First-principles data

At the r2SCAN level, Be3Cu3Mn2 (I4/mmm, No. 139) shows an average volume per atom of 10.9 Å3/atom.

According to r2SCAN+U, CoScF6 (C2) has an average volume per atom of 13.4 Å3/atom.